DFT results

* Fe3(PO4)2·4H2O in P21/c: r2SCAN+U elastic tensor component C<sub>46</sub> -5.0 GPa
* Ba<sub>2</sub>Sr<sub>8</sub>Mg in C2/m, no. 12: DFT-r2SCAN elastic tensor component C<sub>46</sub> 4.5 GPa
* Ca<sub>4</sub>RhZn in C2/c, no. 15: DFT-r2SCAN elastic tensor component C<sub>11</sub> 60.6 GPa, elastic tensor component C<sub>12</sub> 10.1 GPa, elastic tensor component C<sub>13</sub> 14.3 GPa, elastic tensor component C<sub>22</sub> 56.1 GPa, elastic tensor component C<sub>23</sub> 17.3 GPa, elastic tensor component C<sub>33</sub> 60.3 GPa
* Pt<sub>6</sub>Ge<sub>2</sub>Si in P-62m, no. 189: DFT-r2SCAN elastic tensor component C<sub>11</sub> 260 GPa, elastic tensor component C<sub>12</sub> 213 GPa, elastic tensor component C<sub>13</sub> 174 GPa, elastic tensor component C<sub>33</sub> 220 GPa, elastic tensor component C<sub>44</sub> 73.7 GPa